Calculated properties

Task: estimate the LAK on r2SCAN geometries result for a Ga atom (neighbours O at 1.81, 1.85, 1.85 and 1.86 Å; nearest metal Zn at 2.69 Å; 2.07 Å from the defect) at an O vacancy (charge +2; the missing O was bonded to 3 Ga and 1 Zn; nearest metals Ga at 2.1 Å, Zn at 2.3 Å, Ga at 2.4 Å, Ga at 2.4 Å and Ga at 3.1 Å) in underdense amorphous InGaZnO4 of density 5.53 g/cm³ (remark: such values missed their lab check; a learned potential made the glass).
Answer: C_Q(⁷¹Ga) -9.8 MHz and quadrupolar asymmetry 0.71